Calculations on Cs3ScICl5 in C2/c with r²SCAN+rVV10 yield a net magnetization of 0.00 μ_B/atom.

With HSE06+D3, we obtain for Ge1 O3 Sn1 in R3̄ a net magnetization of 0.00 μ_B/atom.

Calculations on Ge2 La1 Ni1 Zn1 in I4mm with r2SCAN meta-GGA yield a net magnetization of 0.00 μ_B/atom.

With DFT (PBE), we obtain for Cs1 Ge4 La1 Ru4 in P4/mmm a net magnetization of 0.00 μ_B/atom.

With r²SCAN+rVV10, we obtain for Cs1 K1 O3 Zr1 in C2/m a net magnetization of 0.00 μ_B/atom.

With r2SCAN meta-GGA, we obtain for Ca2 Sb2 Sr1 in P3̄m1 a net magnetization of 0.00 μ_B/atom.

With r2SCAN meta-GGA, we obtain for Pt2ZrAl in Fm-3m a net magnetization of 0.00 μ_B/atom.

With r²SCAN+rVV10, we obtain for H1 Rb1 Se1 Si1 in C2/m a net magnetization of 0.00 μ_B/atom.

Calculations on LiNi2P2 in I4/mmm with DFT (PBE) yield a net magnetization of 0.00 μ_B/atom.

With r2SCAN meta-GGA, we obtain for Ga2 Pt3 Si4 in P3̄m1 a net magnetization of 0.00 μ_B/atom.

With r2SCAN meta-GGA, we obtain for O8 P2 Zn3 in P1̄ a net magnetization of 0.00 μ_B/atom.

With r2SCAN meta-GGA, we obtain for H1 Ni3 Sc1 in Pm3̄m a net magnetization of 0.00 μ_B/atom.